First-principles data

formula, case, method, length of the Y–C bond that is cleaved in the reaction [Å], yttrium-carbon bond order from Mayer analysis for the bond that the reaction breaks, length of the H–Cl bond that is cleaved in the reaction [Å], hydrogen-chlorine bond order from Mayer analysis for the bond that the reaction breaks, separation of the yttrium and chlorine atoms between which the reaction forms a bond [Å], MBO of the Y–Cl bond that forms in the reaction
product complex of the gas-phase protolysis YCp3 + HCl → YCp2Cl + CpH, singlet, ωB97X-D3(BJ), 2.84, 0.31, 2.93, 0.00, 2.52, 0.94